DFT results

When the reaction SnH4(g) → SnH3* + H* (dissociative adsorption) at neighbouring atoms of two dimers in one row (bare Si and bare Si) on clean Si(001)-2×1 (2.36 nm² cell) is calculated with r²SCAN+rVV10 (remark: not checked against measurements), the adsorption energy before reaction (negative if bound) is -0.70 eV.